First-principles data

| formula | space group | case | functional | remark | result |
|---|---|---|---|---|---|
| Sr2ScTaO6 | P4/mmm | - | HSE03 | - | calculated band gap 2.36 eV |
| Ni2Cu3 | Immm | +2% biaxial strain in the (100) plane, other dimensions held | HSE06 | doubtful | spin polarisation near the Fermi level -25.02 %; energy relative to the unstrained cell 8.409 meV/atom; mean in-plane stress, positive in tension 5.213 GPa |